Simulation summary

| crystal | symmetry | method | remark | net magnetic moment [μB per atom] |
|---|---|---|---|---|
| trigonal Ag₂PtCl₆ | #162 | LDA | - | 0.0 |
| orthorhombic Ca₄PtAuN₂ | #38 | r2SCAN | - | 0.0 |
| tetragonal AgIn₂AsTe₂ | #119 | r²SCAN+rVV10 | - | 0.0 |
| tetragonal CrTeBr | #109 | r²SCAN+rVV10 | - | 1.0 |
| rhombohedral Lu₂NiOs₃ | #166 | PBE | - | 0.0 |
| rhombohedral BeNiAlN₂ | #160 | PBE | - | 0.1 |
| Nb3In | P4/mmm | r2SCAN | - | 0.0 |
| hexagonal Mn₃V₂WO₉ | #185 | r2SCAN | the magnetic order is undecided | 0.0 |